First-principles data

C7H5NS5 [P-1]; vdW-DF-cx (remark: doubtful: the cells may differ in a second way, such as a distortion that only some of them made, so their differences needn't come from the stated change); electron band mass: 1.63 mₑ
C12H16Cl4N2O6Pt [P-1]; HSE06+D3(BJ); electron band mass: 2.54 mₑ
MgCd4Zn3Te8 [P3m1]; DFT (PBEsol); electron band mass: 0.08 mₑ
Ba3As2O8 [R-3m]; DFT (PBEsol); electron band mass: 0.42 mₑ